Formula; Space group; Method; Highest Γ-point phonon frequency of the simulation cell [1/cm]
tungsten(III) fluoride (WF3); C2/m, #12; rVV10; 566.1
TiSnO4; Cmmm, #65; HSE06 hybrid DFT; 800.2